Computed values

CaMg3N4Si (I41/a), Mg and Si on each other's sites, charge: 0 by DFT (r2SCAN) => close anti-site pair energy 1.31 eV
Ni2O4Si olivine, Ni and Si on each other's sites, charge: 0 by r2SCAN+U => close anti-site pair energy 3.17 eV
Cr3Ge (Pm-3n), Cr and Ge on each other's sites, charge: 0 by DFT (r2SCAN) => close anti-site pair energy 2.03 eV
fluorite-type PtSn2 (Fm-3m), Pt and Sn on each other's sites, charge: 0 by DFT (r2SCAN) => close anti-site pair energy 2.05 eV
layered perovskite Nb2O7Sr2 (Cmc21), Nb and Sr on each other's sites, charge: 0 by DFT (r2SCAN) => close anti-site pair energy 3.71 eV
Ba3NiRu2O9 (P63/mmc), Ni and Ru on each other's sites, charge: 0 by r2SCAN+U => close anti-site pair energy 1.76 eV
InO4V (Cmcm), In and V on each other's sites, charge: 0 by DFT (r2SCAN) => close anti-site pair energy 3.96 eV
SrScSi4N7 (P63mc), Sc and Si on each other's sites, charge: 0 by DFT (r2SCAN) => close anti-site pair energy 4.14 eV
CV2 (P-3m1), C and V on each other's sites, charge: 0 by DFT (r2SCAN) (remark: ends as another defect, in which an exchanged atom lies far from the site that it was given) => close anti-site pair energy 9.04 eV
BCNd2 (C2/m), B and Nd on each other's sites, charge: 0 by r2SCAN+rVV10 (remark: ends as another defect, in which an exchanged atom lies far from the site that it was given) => close anti-site pair energy 5.53 eV
perovskite O3TiY (Pnma), Ti and Y on each other's sites, charge: 0 by r2SCAN+U => close anti-site pair energy 2.02 eV
RuP (Pnma), P and Ru on each other's sites, charge: 0 by DFT (r2SCAN) => close anti-site pair energy 4.37 eV